Computed values

According to PET-OMat-S (machine-learned potential), a Gd substitutional on Sr (GdSr) in infinite-layer CuO₂Sr (on 1 of 8 sublattice sites) has a substitution energy of -2.35 eV. According to PBEsol, MnNi2Al3 in P4/mmm has a formation energy of -0.53 eV/atom. At the r2SCAN level, the AsIn₂N(110) surface in Pmc2₁, orthorhombic (13.5 Å slab) shows a mean nearest-neighbour (NN) spacing of 2.254 Å, a slab thickness d between the centres of the outermost atoms of 12.36 Å and a minimum nearest-neighbour distance of 2.034 Å. According to HSEsol, the Bi₂MgSn(110) surface in I4̄2d, tetragonal (11.9 Å slab) has a calculated min. direct gap of 0.731 eV. According to HSE06, the (101) surface of Ba2Rh in P42/mnm (7.7 Å film) has a work function of 2.03 eV. At the TPSS level, NbAu2 in P6/mmm shows a DOS near EF (about ±0.4 eV) of 0.377 states/eV per atom. At the r2SCAN level, PdPt₄Zr in Cmcm, orthorhombic shows a formation energy of -0.76 eV/atom. According to PBEsol, Co substituting for Fe in Fe4Ir3Ni in C2/m (1 in 16) (remark: not the ground state) has a unit-cell parameter a of 5.199 Å, a b of 5.196 Å, a c-axis lattice parameter of 7.628 Å, an average distance from the impurity site to the 12 nearest atoms of 2.572 Å and an atomic volume change ΔΩ/Ω0 of -0.076 %.